Calculated properties

At the r²SCAN level, the (100) surface of BaGa3Al (I4mm, no. 107) (13.6-Å-thick slab) shows an E_surf of 0.77 J m-2.

At the MACE-MPA-0 (machine-learned potential) level, the (110) surface of TiTaNbRh (F-43m) (4.5 Å film) shows an E_surf of 2.08 J m-2.

According to LDA, the (110) surface of TiRuCoAl (F-43m, no. 216) (6.3-Å-thick slab) (remark: doubtful: it includes the strain energy of another functional's geometry) has an E_surf of 2.80 J m-2.

According to optB88-vdW, the (100) surface of Sc3SnO (P4/mbm, no. 127) (12.3-Å-thick slab) (remark: doubtful: it includes the strain energy of another functional's geometry) has an E_surf of 1.50 J m-2.

According to r2SCAN+rVV10, the (10-10) surface of BaV2CoO8 (P-3, no. 147) (13.4-Å-thick slab) (remark: doubtful: it includes the strain energy of another functional's geometry) has an E_surf of 0.74 J m-2.

At the PET-OMat-S (machine-learned potential) level, the (100) surface of Ag2Sn (I4/mmm, no. 139) (5.5-Å-thick slab) shows an E_surf of 0.58 J m-2.

According to HSEsol, the (10-11) surface of CaHfO3 (R-3, no. 148) (9.1-Å-thick slab) (remark: doubtful: it includes the strain energy of another functional's geometry) has an E_surf of 1.44 J m-2.

At the PET-OMAD-S (machine-learned potential) level, the (110) surface of B27 TiSi (6.3-Å-thick slab) shows an E_surf of 2.04 J m-2.

At the PET-MAD-S 1.6 (machine-learned potential) level, the (001) surface of Pd6Au3In2Sb (Immm) (19.3 Å film) shows an E_surf of 1.23 J m-2.

According to PBEsol, the (10-10) surface of La2Cu3Al (P63/mmc) (14.4 Å film) has an E_surf of 1.08 J m-2.

According to HSE06, the (110) surface of RuPdGa2 (P4/mmm) (10.8 Å film) (remark: doubtful: it includes the strain energy of another functional's geometry) has an E_surf of 1.53 J m-2.

At the PBEsol level, the (10-10) surface of InSbSe2 (R-3m, no. 166) (9.6-Å-thick slab) shows an E_surf of 0.36 J m-2.